First-principles data

[GGA-PBEsol] KCuP (P63/mmc): heat of formation = -0.23 eV atom⁻¹
[PW91] tetragonal TiRhAl2 (P4/mmm): heat of formation = -0.64 eV atom⁻¹
[rVV10] cubic BN (F-43m): heat of formation = -1.26 eV atom⁻¹; vs measured: formation enthalpy = -266.8 kJ/mol (cubic (c-BN), 298 K, fluorine combustion calorimetry)
[rev-vdW-DF2] tetragonal Sr2ZnAs2 (I4/mmm): heat of formation = -0.87 eV atom⁻¹
[GGA-PBE] RuIrAgMo (P3m1): heat of formation = 0.17 eV atom⁻¹
[r2SCAN meta-GGA] tetragonal TiNbRu2 (P4/mmm): heat of formation = -0.55 eV atom⁻¹
[GGA-PBE] NbRuGa2 (I-4m2) (remark: doubtful: it includes the strain energy of another functional's geometry): heat of formation = -0.18 eV atom⁻¹
[r2SCAN+rVV10] tetragonal WRuRhAl (P4mm) (remark: doubtful: it includes the strain energy of another functional's geometry): heat of formation = -0.49 eV atom⁻¹
[GGA-PBEsol] tetragonal MoTaW2 (P4mm): heat of formation = -0.11 eV atom⁻¹
[r2SCAN meta-GGA] tetragonal TiWCN (P4/mmm): heat of formation = -0.67 eV atom⁻¹
[AM05] orthorhombic In2GaN3 (Immm) (remark: doubtful: it includes the strain energy of another functional's geometry): heat of formation = 0.20 eV atom⁻¹
[r2SCAN meta-GGA] rhombohedral NaNS3 (R-3c) (remark: doubtful: it includes the strain energy of another functional's geometry): heat of formation = 0.04 eV atom⁻¹
[PET-OMAD-S (machine-learned potential)] monoclinic Na2LiY3S6 (C2/m): heat of formation = -1.90 eV atom⁻¹
[MACE-MPA-0 (machine-learned potential)] hexagonal VTaC2 (P-6m2): heat of formation = -0.35 eV atom⁻¹
[GGA-PBE] rhombohedral HfTiGe (R3m) (remark: doubtful: it includes the strain energy of another functional's geometry): heat of formation = -0.15 eV atom⁻¹
[DFT-LDA] trigonal GaB2P3 (P3m1): heat of formation = -0.21 eV atom⁻¹
[GGA-PBEsol] tetragonal TiAgNiAl (P4mm): heat of formation = -0.31 eV atom⁻¹
[PBEsol+D3] trigonal ordered Mg0.5Zn0.5Se (P3m1): heat of formation = -0.88 eV atom⁻¹
[PET-OMAD-S (machine-learned potential)] rhombohedral Ga2NP (R3m): heat of formation = -0.25 eV atom⁻¹
[DFT-LDA] inverse perovskite Sc3InC: heat of formation = -0.77 eV atom⁻¹
[DFT-LDA] orthorhombic HfTiC (Cmmm) (remark: doubtful: it includes the strain energy of another functional's geometry): heat of formation = -0.68 eV atom⁻¹
[MACE-MPA-0+D3(BJ) (machine-learned potential)] trigonal CdBeSSe (P3m1): heat of formation = -0.69 eV atom⁻¹
[PET-OMat-S (machine-learned potential)] tetragonal Ca2ZnAs2 (I4/mmm): heat of formation = -0.83 eV atom⁻¹
[GGA-PBEsol] rhombohedral Ti2Mo3 (R-3m): heat of formation = -0.16 eV atom⁻¹